Computed values

RPBE gives SnSi7Ge3C5 in Cm, monoclinic (remark: doubtful: it includes the strain energy of another functional's geometry) an alloy formation enthalpy from the I-4m2 parent compounds SnSi7Ge8 and SnSi7C8 of 433.1 meV atom⁻¹.